First-principles data

Compound  Method  Remark  Total thermal conductivity κ_tot at 600 K [W/mK]
Ti-Zr glass (40 at.% Zr, balance Ti)  r²SCAN  a learned potential made the glass; some cells are partly ordered; this method failed its lab check  9.75